DFT results

At the HSE06 level, a C vacancy near the interface of SiO2 on 4H-SiC(11-20) (5.3 Å into the 4H-SiC from interface 1, at a site bonded to 4 Si) (remark: one site in one model; shallow levels aren't counted) shows a stable charge state q at EF = EV (4H-SiC) of 2 e and a q at EF = E_CBM (4H-SiC) of -2 e.